YAuCuIn (F-43m), (110) slab, thickness t = 9.5 Å by PBEsol -> surface energy 1.23 J/m2
Ca4Al6O13 (I-43m), Ni substituting for Al, 1 in 12 by HSE06 -> calculated widest gap near the Fermi level 3.872 eV, calculated gap between filled and empty levels 3.872 eV, net spin moment of the cell 3 μB, largest spin moment on one atom 2.089 μB
SnGe6 (R-3m), neutral Ge-on-Sn antisite (Ge_{Sn}), 42-atom supercell by r²SCAN -> mean outward shift of the defect site's first shell of neighbours -0.135 Å, largest shift of a host atom 0.150 Å
MgLa3AlS7 (P63), substitutional Sb on the S site (Sb_{S}) (site 3 of 3), substituted fraction x = 1/14 by HSE06 -> calculated widest gap near the Fermi level 1.100 eV, calculated gap between filled and empty levels 0.884 eV, net spin moment of the cell 1 μB, largest spin moment on one atom 0.440 μB
Sc2AsSb (R-3m), (11-20) slab, thickness t = 7.9 Å by r²SCAN -> density of states within about 0.2 eV of the Fermi level 0.146 states/eV per atom
InGa3N2As2 (Pm), substitutional Se on the As site (Se_{As}) (next to 3 Ga and 1 In), substituted fraction x = 1/8 by BEEF-vdW -> density of states within about 0.4 eV of the Fermi level 0.084 states/eV per atom
Sc3Pd12Sb (P4/mmm), neutral Sc vacancy (V_{Sc}) (site 1 of 2), 32-atom supercell, referenced to the pure elements by r²SCAN -> formation energy 5.10 eV
Sr2HgGe (Fm-3m), (110) surface, 10.9 Å film by AM05 -> ionization energy 1.92 eV
1T-titanium disulfide (P-3m1), substitutional Mo on the Ti site (Mo_{Ti}), substituted fraction x = 1/9 by rVV10 (remark: doubtful: the moment doesn't fit the electron count, so bands are partly filled on this k-mesh) -> density of states within about 0.4 eV of the Fermi level 0.362 states/eV per atom, spin polarisation near the Fermi level 12.65 %, net spin moment of the cell 1.369 μB, largest spin moment on one atom 0.745 μB
MgAuZn2 (I-4m2), (100) surface, 12.2 Å film by HSEsol+SOC -> density of states within about 0.2 eV of the Fermi level 0.239 states/eV per atom
HfPdZn4 (P6/mmm), neutral N interstitial, 36-atom cell by r²SCAN -> density of states within about 0.4 eV of the Fermi level 0.305 states/eV per atom
CoPt3Ni3 (Imm2) by SevenNet-0 (machine-learned potential) -> shear modulus (Hill average) 62.38 GPa, Young's modulus (Hill average) 170.9 GPa, Poisson's ratio (Hill average) 0.369, longitudinal speed of sound in a polycrystal 4.513 km/s, transverse speed of sound in a polycrystal 2.054 km/s, elastic Debye temperature 292.0 K
Sn3Pt2S10 (C2/m), As substituting for S (site 1 of 5), 1 in 30 by rVV10 -> substitution energy 1.86 eV
Ba2Mg6In (C2/m), (100) slab, thickness t = 5.3 Å by HISS (remark: doubtful: it includes the strain energy of another functional's geometry) -> surface energy 0.50 J/m2
BaSbSe2F (P21/c), 2D slab, 2-layer stack by r2SCAN+D3(BJ) (remark: doubtful) -> hole mass (harmonic mean over directions) 1.486 m_e
CaLa3Pt2 (Pmc21) by PET-OMat-S (machine-learned potential) -> volume 28.8 Å³/atom
ZrCuGa (F-43m), (110) slab, thickness t = 10.5 Å by HSE06 (remark: doubtful: it includes the strain energy of another functional's geometry) -> surface energy 2.08 J/m2
powellite (calcium molybdate) by TASK -> mean electron effective mass 3.19 m_e
MnP-type NiSi (Pnma), (001) surface, 8.3 Å film by LDA -> work function 4.51 eV; vs expt.: NiSi (Pnma): work function 4.82 eV
GaGeSe (C2/m) by r2SCAN+D3(BJ) -> shear modulus (Hill average) 23.58 GPa, Young's modulus (Hill average) 58.41 GPa, Poisson's ratio (Hill average) 0.238
B3PAsSb (Cm), neutral Sb vacancy, 36-atom cell, from the pure elements by PBEsol (remark: doubtful: this method may have relaxed the cell to another structure than the given one) -> formation energy 4.35 eV
W6Mo (Fmmm) by r2SCAN+SOC (remark: doubtful: it includes the strain energy of another functional's geometry) -> formation energy 0.01 eV/atom
Cu2ZnSnSeTe3 (Cm), (010) slab, thickness t = 12.7 Å by r²SCAN -> surface energy 0.56 J/m2
Rh3NiAl6 (P3m1), (11-20) slab, thickness t = 8.2 Å by HSE06 -> calculated band gap 0.00 eV
Pd7CuP2 (I4/mmm), (100) surface, 3.9 Å film by HSE06 (remark: doubtful) -> density of states within about 0.2 eV of the Fermi level 0.159 states/eV per atom
LiNi2Cu9 (P-3m1) by r²SCAN -> calculated band gap 0.00 eV
Zr4As3 (I-43d) by HSE06 -> density of states within about 0.4 eV of the Fermi level 0.487 states/eV per atom
Fe3Al2Si3 (P-1), substitutional S on the Si site (S_{Si}) (11-fold site), substituted fraction x = 1/12 by PBEsol -> substitution energy 1.41 eV
In2AlTe4 (I-42m) by r²SCAN (remark: doubtful: it relaxed to a cell whose proportions differ from the given one's by over 8%) -> lowest optical phonon at the zone centre (negative if imaginary) -46.71 cm⁻¹
In3Ga5Sb8 (Pmm2), substitutional As on the Sb site (As_{Sb}) (site 2 of 6), substituted fraction x = 1/16 by B1WC (remark: doubtful: differences from other cells or methods may come from unequal k-meshes, smearings or other settings) -> calculated widest gap near the Fermi level 0.529 eV, calculated gap between filled and empty levels 0.529 eV
Sr2AuZn4Sn3 (P-4m2), neutral Zn vacancy (V_{Zn}) (site 3 of 3), 30-atom supercell, referenced to the pure elements by HSE06 (remark: doubtful: it includes the strain energy of another functional's geometry) -> formation energy 0.54 eV
Sc2MoGa5 (I4mm) by PBEsol -> bulk modulus 113 GPa